{"compound": "the reaction Mo(CH2CHCH2)4* → Mo(CH2CHCH2)3* + CH2CHCH2* on Mo(110) precovered with 2.9 CH2CHCH2 per nm²", "system": "1.75 nm² cell", "method": "harmonic transition-state theory on r2SCAN+rVV10//rev-vdW-DF2", "remark": "the same calculation in rev-vdW-DF2 missed its lab check on clean surfaces' barriers; the layer rearranges into a higher form than its reference, and a lower one may exist; the search may have missed a lower arrangement of the layer; no saddle, and the path may rise further; may be too fast, as any rise to the separated fragments isn't counted", "log10(k_f/s⁻¹) at 200 °C": 10.5, "log10(k_f/s⁻¹) at 300 °C": 11.0, "log10(k_f/s⁻¹) at 400 °C": 11.3}
{"compound": "HCOOH* dissociation to COOH* + H* on CO/Ru(0001) with 5.9 CO species/nm²", "system": "in-plane cell area 1.02 nm²", "method": "harmonic transition-state theory on rev-vdW-DF2", "remark": "this method missed its lab check on clean surfaces' barriers; the barrier may be too high, as the path starts above the reactants' lowest state", "log10(k_f/s⁻¹) at 200 °C": 8.3, "log10(k_f/s⁻¹) at 300 °C": 9.1, "log10(k_f/s⁻¹) at 400 °C": 9.7, "lg(k_rev/s⁻¹) at 300 °C, site-normalised, unit coverages": 2.7}
{"compound": "reaction Ir(MeCp)(chd)* → Ir(MeCp)* + chd* on Ir(111) precovered with 5.6 CO per nm²", "system": "1.61 nm² cell, chd: 1,3-cyclohexadiene", "method": "harmonic transition-state theory on rev-vdW-DF2", "remark": "this method missed its lab check on clean surfaces' barriers; includes a transfer of charge that depends on the cell, and is probably overstated; DFT didn't follow the whole path; may be too fast, as any rise to the separated fragments isn't counted", "log10(k_f/s⁻¹) at 200 °C": 4.2, "log10(k_f/s⁻¹) at 300 °C": 5.6, "log10(k_f/s⁻¹) at 400 °C": 6.5}
{"compound": "elementary step BHOC(CH3)(CHC(CH3)(O))(ads) → acac(ads) + BH(ads) on the Rh(100) surface", "system": "acac: acetylacetonate", "method": "harmonic transition-state theory on r2SCAN+rVV10//rev-vdW-DF2", "remark": "the same calculation in rev-vdW-DF2 missed its lab check on barriers; a bond is so stretched that an adsorbate may be little more than its pieces; a lower path, on which other bonds change too, may exist; the barrier may be far too high, as the path may not begin at the reactant's lowest pose; further bonds break past the saddle", "log10(k_f/s⁻¹) at 200 °C": 4.3, "log10(k_f/s⁻¹) at 300 °C": 6.0, "log10(k_f/s⁻¹) at 400 °C": 7.2}
{"compound": "elementary step *SiI3CH2CHCH2 → *SiI2CH2CHCH2 + *I on the Ni/Si-terminated (010) facet of NiSi in the cell setting with b < a < c", "method": "harmonic transition-state theory on optB88-vdW//rev-vdW-DF2", "remark": "the same calculation in rev-vdW-DF2 missed its lab check on barriers", "log10(k_f/s⁻¹) at 200 °C": 10.7, "log10(k_f/s⁻¹) at 300 °C": 11.1, "log10(k_f/s⁻¹) at 400 °C": 11.4, "lg(k_rev/s⁻¹) at 300 °C, site-normalised, unit coverages": -2.8, "log10 of the fraction of gas-phase collisions with the surface that lead to reaction at 300 °C": 0.0}
{"compound": "splitting of surface-bound AlI3 into surface-bound AlI2 and I on the Al/Ni-terminated (110) face of NiAl already carrying 8.5 CO adsorbates per square nanometer", "system": "in-plane cell area 0.94 nm²", "method": "harmonic transition-state theory on optB88-vdW//rev-vdW-DF2", "remark": "the same calculation in rev-vdW-DF2 missed its lab check on clean surfaces' barriers; may be too fast, as any rise to the separated fragments isn't counted", "log10(k_f/s⁻¹) at 200 °C": 4.4, "log10(k_f/s⁻¹) at 300 °C": 5.7, "log10(k_f/s⁻¹) at 400 °C": 6.5}
{"compound": "reaction HfCp2* → Hf(cyclo[CCHCHCHCH])(Cp)* + H* on Si-terminated HfSi(210) (axes b < c < a)", "method": "harmonic transition-state theory on optB88-vdW//rev-vdW-DF2", "remark": "the same calculation in rev-vdW-DF2 missed its lab check on barriers", "log10(k_f/s⁻¹) at 200 °C": 9.0, "log10(k_f/s⁻¹) at 300 °C": 9.7, "log10(k_f/s⁻¹) at 400 °C": 10.2, "lg(k_rev/s⁻¹) at 300 °C, site-normalised, unit coverages": 4.8}
{"compound": "dissociation of adsorbed AlH(CH3)2 into adsorbed Al(CH3)2 and H on the I-covered, Al-terminated Al3Ti(110) surface (6.4 I nm⁻²)", "system": "in-plane cell area 1.4 nm²", "method": "harmonic transition-state theory on optB88-vdW//rev-vdW-DF2", "remark": "the same calculation in rev-vdW-DF2 missed its lab check on clean surfaces' barriers; the surface itself rearranges; the layer rearranges into a lower form than its reference; an adsorbed state may be short-lived; the layer has a lower arrangement that the search missed; the barrier may be far too high, as the path may not begin at the reactant's lowest pose; counts from the reactant's rearranged layer; the top may be too high, as its layer is in a higher form than the reactant's", "log10(k_f/s⁻¹) at 200 °C": 8.0, "log10(k_f/s⁻¹) at 300 °C": 8.8, "log10(k_f/s⁻¹) at 400 °C": 9.3}
{"compound": "bond-breaking step Al(C2H5)I* → AlI* + C2H5* on the Al/Cu-terminated (101) slab of θ-CuAl2", "method": "harmonic transition-state theory on optB88-vdW//rev-vdW-DF2", "remark": "the same calculation in rev-vdW-DF2 missed its lab check on barriers", "log10(k_f/s⁻¹) at 200 °C": 3.1, "log10(k_f/s⁻¹) at 300 °C": 4.7, "log10(k_f/s⁻¹) at 400 °C": 5.8, "lg(k_rev/s⁻¹) at 300 °C, site-normalised, unit coverages": 6.6}
{"compound": "reaction ScI* → Sc* + I* on Sc/Si-terminated ScSi(010) (axes c < a < b)", "method": "harmonic transition-state theory on optB88-vdW//rev-vdW-DF2", "remark": "the same calculation in rev-vdW-DF2 missed its lab check on barriers", "log10(k_f/s⁻¹) at 200 °C": 6.1, "log10(k_f/s⁻¹) at 300 °C": 7.2, "log10(k_f/s⁻¹) at 400 °C": 7.9, "lg(k_rev/s⁻¹) at 300 °C, site-normalised, unit coverages": 10.2}
{"compound": "the reaction Si3H8* + Cl* → SiH3SiH2SiH2* + HCl* on Si-terminated CoSi2(111) precovered with 9.0 Cl per nm²", "system": "1.12 nm² cell", "method": "harmonic transition-state theory on RPBE//rev-vdW-DF2", "remark": "the surface itself rearranges; the layer rearranges into a higher form than its reference, and a lower one may exist; the barrier may be too high, as the path starts above the reactants' lowest state; may include a further rebuilding of the surface; a lower path may have been missed; only an estimate, as no saddle converged", "log10 of the forward rate constant in site⁻¹ s⁻¹ at 200 °C and unit coverages": -37.8, "log10 of the forward rate constant in site⁻¹ s⁻¹ at 300 °C and unit coverages": -29.2, "log10 of the forward rate constant in site⁻¹ s⁻¹ at 400 °C and unit coverages": -23.2, "lg(k_rev/s⁻¹) at 300 °C, site-normalised, unit coverages": -18.0}
{"compound": "the reaction Al(C2H5)3* → Al(C2H5)2* + C2H5* on Al-terminated D023-ZrAl3(110)", "method": "harmonic transition-state theory on RPBE//rev-vdW-DF2", "remark": "it probably has a faster way to split; the saddle is mainly another motion than the bond's breaking; a reactant or product has no intact minimum; further bonds break past the saddle", "log10(k_f/s⁻¹) at 200 °C": 12.2, "log10(k_f/s⁻¹) at 300 °C": 12.3, "log10(k_f/s⁻¹) at 400 °C": 12.4, "log10 of the fraction of gas-phase collisions with the surface that lead to reaction at 300 °C": -6.7}
{"compound": "Si(CH3)3(OH)(a) → Si(CH3)3(a) + OH(a) on the tungsten (110) surface", "method": "harmonic transition-state theory on rev-vdW-DF2", "remark": "this method missed its lab check on barriers", "log10(k_f/s⁻¹) at 200 °C": 5.1, "log10(k_f/s⁻¹) at 300 °C": 6.1, "log10(k_f/s⁻¹) at 400 °C": 6.9, "lg(k_rev/s⁻¹) at 300 °C, site-normalised, unit coverages": 1.9, "log10 of the fraction of gas-phase collisions with the surface that lead to reaction at 300 °C": -1.9}
{"compound": "the reaction Ru(EtCp)2* → Ru(EtCp)* + (EtCp)* on Al/Ru-terminated RuAl(110)", "method": "harmonic transition-state theory on RPBE//rev-vdW-DF2", "remark": "the saddle is mainly another motion than the bond's breaking; the reactant is unbound in this method, so this means little", "log10(k_f/s⁻¹) at 200 °C": -9.4, "log10(k_f/s⁻¹) at 300 °C": -5.5, "log10(k_f/s⁻¹) at 400 °C": -2.7}
{"compound": "surface decomposition of CH3CH2CH2CH3* to CH3CH2CH2CH2* + H* on the Al termination of Ni2Al3(10-11)", "method": "harmonic transition-state theory on r2SCAN+rVV10//rev-vdW-DF2", "remark": "the same calculation in rev-vdW-DF2 missed its lab check on barriers", "log10(k_f/s⁻¹) at 200 °C": 0.5, "log10(k_f/s⁻¹) at 300 °C": 2.5, "log10(k_f/s⁻¹) at 400 °C": 3.9, "lg(k_rev/s⁻¹) at 300 °C, site-normalised, unit coverages": -1.4, "log10 of the fraction of gas-phase collisions with the surface that lead to reaction at 300 °C": -9.5}